Computed values

## metathesis reaction BBr3 + SiH2Cl2 → BBr2Cl + SiH2BrCl in the gas phase
ωB97X-D3(BJ) results
interatomic distance R(B-Cl) of the newly created bond in the first product: 1.73 Å
MBO(B–Cl) for the new bond in the first product: 1.36
B Hirshfeld charge (first product): 0.11 e
r_Si–Br (new bond in product 2): 2.20 Å
Mayer bond order of the new Si-Br bond in the second product: 1.18
q_Hirshfeld(Si) in product 2: 0.33 e

## 5-layer stack of WSe2 in AbA CaC BcB CbC BcB stacking, site order: bottom to top, uppercase = anion
optB86b-vdW results
remark: not checked against measurements
VBM relative to the vacuum level above: -5.024 eV
E_CBM w.r.t. the vacuum above the top surface: -3.975 eV

## a-Si3N4 with an areal density of 4.3 per nm² for NH2 and 4.3 per nm² for NH, reaction [C2H3O2]* + MoF6 → F* + [C2H3O2]MoF5 at a full inhibitor layer of acetic acid (bound by AcOH + NH2* → C2H3O2* + NH3; 4.3 per nm²), at a gas pressure of 10 Pa, in a 1.16 nm² simulation cell
transition-state theory on rev-vdW-DF2//r²SCAN+rVV10 results
remark: not checked against measurements; from a constrained structure, not a true saddle; its edge-sharing tetrahedra may be unusually reactive; one patch of a glass that a learned potential made; the slab has a lower form; with estimated vibrations
log10 k_fwd (k_fwd in s⁻¹, adsorbed reactant) at 400 °C: 2.5

## amorphous multicomponent oxide with In, Ga and Zn cations in a mole ratio of 1:2:1, Ga atom (neighbours O at 1.82, 1.83 and 1.90 Å; H at 2.20 Å; nearest metal Zn at 2.74 Å; 1.72 Å from the defect) with the most spin in its sphere at an O vacancy holding one H (charge 0; as H on metal; the missing O was bonded to 1 In, 2 Ga and 1 Zn; nearest metals Ga at 1.7 Å, In at 1.8 Å, Ga at 2.1 Å, Zn at 2.6 Å and Zn at 3.6 Å)
HSE06 on r²SCAN geometries results
remark: not checked against measurements; a learned potential made the glass; this method's Ga and In couplings were 30 to 70% too small in two measured radicals; the isotropic part lacks core polarization; this form is never the stable one in HSE06
isotropic ⁶⁹Ga hyperfine interaction A_iso: 1309 MHz
smallest-magnitude principal value of the ⁶⁹Ga hyperfine tensor: 1242 MHz
intermediate-magnitude ⁶⁹Ga A-tensor principal component: 1246 MHz
⁶⁹Ga hyperfine principal value (largest in magnitude): 1439 MHz

## 4H-SiC, missing silicon atom adjacent to magnesium substituting for silicon (V_Si–Mg_Si), 4H polytype, charge +1, spin 3/2, on the quasi-cubic site of Si and the quasi-cubic site of Si, about C1 symmetry, nucleus: Si with 4 C at 1.83 to 1.90 Å, 1.83 Å from the atom with the most spin
HSE06 results
remark: a state with opposed spins is lower; the ground state is unsure; the isotropic part lacks core polarization
smallest-magnitude principal value of the ²⁹Si hyperfine tensor: 10.7 MHz
middle principal silicon-29 HFC value by magnitude: 11.0 MHz
largest-magnitude principal value of the ²⁹Si hyperfine tensor: 11.6 MHz

## gaseous CH2NH2, name: aminomethyl radical
binary-encounter-Bethe (BEB) theory on Hartree-Fock orbitals with an ωB97M-V threshold results
remark: not checked against measurements
incident electron energy at maximum ionization cross section: 75 eV

## CH2C(O)CHC(CH2)O* + O* → CH2C(O)CHC(CH)O* + OH* on Rh(211)
harmonic transition-state theory on optB88-vdW//rev-vdW-DF2 results
remark: the same calculation in rev-vdW-DF2 missed its lab check on barriers
lg(kf/s⁻¹) at 200 °C, site-normalised, unit coverages: -1.7
lg(kf/s⁻¹) at 300 °C, site-normalised, unit coverages: 0.8
lg(kf/s⁻¹) at 400 °C, site-normalised, unit coverages: 2.6
log10 of the site-normalized backward rate constant in s⁻¹ at unit coverages, 300 °C: -0.3

## bare monoclinic HfO2(-111), F atom (bonded to Hf of the surface; F-surface Hf 1.96 Å) of reacted NF3 (split into NO (with O from the slab, with no bond to the surface) and 3 × F (on Hf)), coverage 0.76 per nm²
r²SCAN ΔSCF on r²SCAN+rVV10 geometries results
remark: not checked against measurements; other products may be lower
F 1s core-level shift with respect to N-bound F in gaseous NF3: -5.57 eV
initial-state component of the F 1s binding energy shift with respect to F bound to N in gaseous NF3: -3.68 eV
final-state contribution to the F 1s core-level shift relative to F bonded to N in gas-phase NF3: -1.89 eV

## addition of H⁺ and HSO4⁻ to [Hf(OH)4(H2O)2](aq) with loss of H2O to produce [Hf(SO4)(OH)2(H2O)3](aq), ligand, in any protonation state: sulfate
DLPNO-CCSD(T)/CBS//B3LYP-D4 plus ωB97M-V/SMD solvation with no outer waters and a literature proton hydration energy results
remark: not checked against measurements, and ωB97M-V/SMD's mean absolute error on binding constants is 8.1 log units
decimal logarithm of the equilibrium constant K at 25 °C: 11.1

## amorphous indium-zinc oxide (1:5 In:Zn), O atom (bonded to 1 In and 3 Zn; 3.59 Å from the defect) at interstitial H (charge +1; as a hydroxyl; nearest metals Zn at 2.4 Å, In at 2.8 Å, Zn at 2.8 Å, Zn at 2.8 Å and In at 2.9 Å)
HSE06 on r²SCAN geometries results
remark: such values missed their lab check; a learned potential made the glass; includes a lasting rearrangement of the glass
¹⁷O quadrupole coupling constant (C_Q): 1.56 MHz

## amorphous MgSiO3, reaction Si-O + H2O → Si-OH + H-O of one molecule with one Si-O bond, at one 1.71 Å bond picked for a low product, with the attacked Si bonded to 4 O, and the leaving O to 2 Si and 1 Mg at angles of 112° and 112° to the bond, in the product
r²SCAN+rVV10 results
remark: a learned potential made the glass; other bonds change too
distance of the departing oxygen atom from the attacked silicon atom: 3.45 Å
Si(attacked)–O(molecule) distance: 1.68 Å
distance of the transferred hydrogen atom from the molecule's oxygen atom: 3.55 Å
separation between the departing oxygen and the hydrogen being transferred: 0.97 Å

## monoclinic Ga2O3, nitrogen substituting for oxygen adjacent to fluorine substituting for oxygen (N_O–F_O), charge +1, spin 1/2, on the O site with 3 Ga at a mean 1.91 Å and the O site with 3 Ga at a mean 1.87 Å, about C1 symmetry, nucleus: Ga with 1 N at 1.93 Å and 4 O at 1.94 to 2.08 Å, 1.93 Å from the atom with the most spin
HSE06 results
remark: the sign means little, as η is near 1
⁶⁹Ga quadrupole coupling constant: -38.3 MHz
ηQ: 0.90

## (benzene)(1,3-cyclohexadiene)ruthenium adsorbed on bare Mo(110), molecularly adsorbed at 0.89 per nm²
r²SCAN+rVV10 results
remark: partly dissociated, with a bond stretched by over 18%
closest bonding distance of adsorbate Ru to surface Mo: 2.61 Å
closest bonding distance of adsorbate C to surface Mo: 2.15 Å
closest bonding distance of adsorbate H to surface Mo: 2.01 Å
largest change in d(Ru–C) from the free to the adsorbed molecule: 1.030 Å
largest Δr(C–C) upon adsorption: 0.098 Å
largest change in d(C–H) from the free to the adsorbed molecule: 0.074 Å

## cleavage of the Si-O bond in the hydrogen silsesquioxane model cluster SiH(OH)2-OSiH3 by aqueous HF2⁻, associative pathway, 3 additional explicit waters, etchant concentration 1 mol/L
ωB97M-V/SMD//B3LYP-D4 results
remark: this method missed its lab check
overall free-energy barrier ΔG‡ (25 °C, largest climb from the reactants or any earlier minimum): 36.3 kJ/mol
log10(k_Eyring/s⁻¹) per bond at 25 °C with 1 mol/L etchant: 6.4
base-10 logarithm of the second-order rate constant per bond in L/(mol·s) from the Eyring equation at 25 °C and infinite dilution: 6.4

## rutile TiO2, (100) film strained 25% of the way to the lattice of WO2, space group Pnnm
r²SCAN+rVV10 results
remark: not checked against measurements
fraction of O character at the top of the valence band: 0.95
fraction of Ti character at the top of the valence band: 0.05
relative contribution of Ti orbitals to the CB edge: 0.96

## Ir1 Si1 (Pnma), free-standing wire, 0.62 nm across and running along [100],, longitudinal transport at 300 K, one 12-atom Ir6Si6 unit per period
PBEsol on rescaled r²SCAN geometries results
remark: not checked against measurements; functionals differ widely on its moments
ballistic conductance: 3.24 G₀
ballistic conductance normalised to cross-sectional area: 0.824 ×10¹⁵ S/m²
ballistic conductance per unit area normalised by its bulk value: 4.12
electrical conductivity normalized to the bulk value for the same constant relaxation time: 6.16
majority-spin fraction of the ballistic conductance: 49 %

## aqueous species PdCl3(OH)²⁻, square-planar geometry, singlet state
B3LYP-D4/C-PCM with 12 explicit outer waters results
mean Pd–Cl bond distance: 2.361 Å
average Pd–O(hydroxide) bond length: 2.020 Å
number of H-bonds donated by the solute to the outer waters: 1
no. of H-bonds accepted from outer H₂O: 7

## Mo(NH)Cl* → MoNCl* + H* on the Mo/N-terminated β-Mo2N(001) surface
rev-vdW-DF2 results
TS N···H distance (bond cleavage): 1.48 Å
TS imaginary mode frequency with a frozen slab (absolute value): 1328 cm^-1
total net Bader charge of the adsorbed species in the TS geometry: -0.82 e
ZPVE correction to the forward barrier height: -0.15 eV

## densified amorphous SiO2, one CO molecule, at one cell's bottleneck, in a ring of 9 Si and 9 O atoms, centred 2.03 Å from the nearest atom of the undisturbed glass, closest contact C to O 2.32 Å
r²SCAN+rVV10 results
remark: not checked against measurements; the glass is a bond-switching model
percolation barrier for permeation through the glass, measured from the free gas: 1.14 eV
energy barrier for diffusion along the easiest path through the glass (highest point minus lowest-energy site): 1.48 eV
zero-point energy correction to the permeation barrier: 0.06 eV

## ZrN (Fm-3m), Cl trapped at a vacancy of N
PBEsol on rescaled r²SCAN geometries results
remark: not checked against measurements; the small cell strains the interstitial, raising its energy
log10 of the vacancy concentration per host atom required to trap 50% of the Cl at 100 °C: -78.0
log10 of the vacancy concentration per host atom required to trap 50% of the Cl at 400 °C: -43.0
log10 of the vacancy concentration per host atom required to trap 50% of the Cl at 800 °C: -26.8

## TaI4 surface species on a TaSi2(10-12) slab with silicon termination
r²SCAN+rVV10//rev-vdW-DF2 results
remark: the same calculation in rev-vdW-DF2 missed its lab check
binding energy to the surface (negative if bound): -3.83 eV
formation energy E_f with respect to solid tantalum and gaseous HI and H2: -6.18 eV

## Si0.5Ge0.5(100) with coadsorbed OH (on every dimer Si) and H (on every dimer Ge) in an alternating-side pattern along the row, etch step (*Ge)(*GeH)(*Si)Si(OH) + HBr(g) → (*Ge)(*GeH)SiBr(OH) + *SiH (HBr breaking the Si-Si back bond), reactant geometry at Si: r(Si–O) = 1.66, r(Si–Si) = 2.36, r(Si–Ge) = 2.40 and 2.47 Å, scissile bond 2.36 Å, A_cell = 1.22 nm²
transition-state theory on RPBE//r²SCAN+rVV10 results
remark: r2SCAN+rVV10 missed its lab check on barriers; a lower path may exist; one random arrangement of the alloy; other bonds change too
log10 of the forward rate per vacant site (s⁻¹) from the gas at a reactant partial pressure of 1 Torr and 25 °C: -18.6
log10 of the forward rate per vacant site (s⁻¹) from the gas at a reactant partial pressure of 1 Torr and 250 °C: -9.6
log10 of the forward rate per vacant site (s⁻¹) from the gas at a reactant partial pressure of 1 Torr and 600 °C: -4.7

## amorphous In-Ga-Zn oxide (In:Ga:Zn = 4:1:1), In atom (bonded to 5 O and 1 H; to 5 O without the defect; 2.07 Å from the defect) at an O vacancy holding one H (charge -1; as H on metal; the missing O was bonded to 3 In and 1 Zn; nearest metals Zn at 1.6 Å, In at 2.1 Å, In at 2.2 Å, In at 3.6 Å and In at 3.7 Å)
LAK on r²SCAN geometries results
remark: such values missed their lab check, which had only other elements; a learned potential made the glass; it may ionize in a larger cell; metals trap two of the electrons, and in HSE06 such forms are almost never as stable as charge +1; includes a lasting rearrangement of the glass
QCC C_Q for In-115: 228 MHz

## Al (Fm-3m), uniaxial strain ⊥ (111), zero transverse strain
RPBE results
σ_true at 1.2% tensile strain: 1.35 GPa
σ_true at 3% tensile strain: 3.10 GPa
σ_true at 6% tensile strain: 5.44 GPa
σ_true at 9% tensile strain: 7.17 GPa
σ_true at 12% tensile strain: 8.43 GPa
σ_true at 15% tensile strain: 9.33 GPa

## a C dangling bond (backed by three Si) near the interface of nitrided SiO2 on the polar faces of 4H-SiC, 1.0 Å into the 4H-SiC from interface 2, the C face, (000-1), of 4H-SiC against nitrided SiO2
HSE06 results
remark: one site in one model
total spin magnetisation in charge state -1: 0.00 μ_B
shortest bond length of the C atom, to Si, charge state -1: 1.794 Å
intrinsic atomic orbital (IAO) partial charge of C in charge state -1: -1.19 e

## gas-phase reaction SiH2Me2 + NH3 → SiH2Me(NH2) + CH4
ωB97M(2)//PBE0-D3(BJ) results
remark: not checked against measurements; the barrier from the reactants' complex may be much higher
enthalpy of activation, ΔH‡, at T = 298 K for a single step, with separated reactants as the zero of enthalpy: 212.4 kJ/mol

## reaction TiF4* + Si* → TiF3* + SiF* on Si-terminated C54-TiSi2(111)
RPBE//rev-vdW-DF2 results
remark: this method puts whole depositions too far uphill; the surface itself rearranges
ΔrE for separately adsorbed species: 0.14 eV

## gas-phase dissociative electron attachment e⁻ + In(MeCp)Me → In(MeCp) + CH3⁻
r²SCAN-D4//ωB97X-D3(BJ) results
remark: not checked against measurements
0 K thermochemical threshold energy: 0.35 eV

## HCHO(ads) → CH2(ads) + O(ads) on Si-terminated NiSi2(111)
rev-vdW-DF2 results
remark: not checked against measurements
ΔrE for separately adsorbed species: 0.13 eV

## the gas-phase dissociation AlH(SiMe3) → AlH + SiMe3
ωB97M-V//ωB97X-D3(BJ) results
remark: not checked against measurements
bond cleavage energy at 0 K: 1.38 eV

## amorphous InGaZnO4 of low density (4.75 g/cm³), Zn atom (bonded to 4 O; 3.47 Å from the defect) at interstitial H (charge -1; as H on metal; nearest metals Zn at 1.7 Å, In at 1.9 Å, In at 3.4 Å, Zn at 3.5 Å and Ga at 3.5 Å)
LAK on r²SCAN geometries results
remark: such values missed their lab check; a learned potential made the glass; usually not the lowest form at this charge; includes a lasting rearrangement of the glass
electric quadrupole interaction constant C_Q(⁶⁷Zn): 18.4 MHz

## the gas-phase abstraction Si2H6 + Br → SiH3SiH2 + HBr
ωB97M-V//ωB97X-D3(BJ) results
molar reaction enthalpy ΔrH at T = 298 K: 16.3 kJ/mol
reaction Gibbs energy ΔrG at 100 °C and 1 bar: 0.9 kJ/mol
reaction Gibbs energy ΔrG at 200 °C and 1 bar: -3.3 kJ/mol
reaction Gibbs energy ΔrG at 300 °C and 1 bar: -7.5 kJ/mol
reaction Gibbs energy ΔrG at 400 °C and 1 bar: -11.7 kJ/mol